DFT results

compound, space group, method, remark, magnetization M [μB/atom]
Cs3In2Br7, I4/mmm, r2SCAN meta-GGA, -, 0.0
CrB-type NiZr, -, r2SCAN meta-GGA, -, 0.0
Hf15CrO32, #1, r2SCAN meta-GGA, the magnetic order is undecided, 0.0
NiYbH3, #221, r2SCAN meta-GGA, -, 0.0